Computed values

Within r2SCAN+U, FeZrTaO6 (P42nm) is found to have a bulk modulus of 216 GPa.
Within r2SCAN, Al2S3 (R-3c) is found to have a density of 2.89 g/cm³ and a cohesive energy of 4.42 eV/atom. In the lab, it shows a density of 2.36 g/cm³ (γ). In the lab, Al2S3 (P61) shows a cohesive energy of 4.59 eV per atom (heats of formation).